Computed values

- Ti4S5O (C2): HSE06 mean density of states in a window of roughly ±0.4 eV centred on E_F 0.248 states/eV per atom
- Mo4TaTi (Cmmm): HSE06 cell volume per atom 16 Å3/atom
- BiInO4 (P2/c), ε_biax = +3% in the (001) plane: r2SCAN+SOC (remark: doubtful: the gap is so narrow that the bands may be crossed or inverted) theoretical minimum direct energy gap 0.080 eV
- VScO3 (R3c): PBEsol bulk modulus K 208 GPa